Calculated properties

Calculations on the aqueous [Ge(OH)2(H2O)] complex (trigonal-pyramidal shape, multiplicity 1) with ωB97M-V/SMD//B3LYP-D4 with no outer waters yield an IAO charge on Ge of 0.88 e, a ⟨q_IAO⟩ of the OH ligands of -0.52 e, an IAO fragment charge of coordinated H2O of 0.17 e and a maximum hydrogen IAO charge of 0.432 e.